DFT results

| crystal | case | theory | remark | variation of the out-of-plane electrostatic potential step Δφ (upper vacuum minus lower vacuum) [V] | change in the mean electrostatic potential at GaSe-type AlSe's atoms relative to the polar layer's [V] |
|---|---|---|---|---|---|
| monolayer GaSe-type AlSe on a polar monolayer of α-In2Se3-type Ga2Se3 | 1×1 on 1×1 cells, the polar layer strained to fit, as the polar layer's dipole switches from away from GaSe-type AlSe to toward it | optB86b-vdW | not checked against measurements | 2.188 | 1.054 |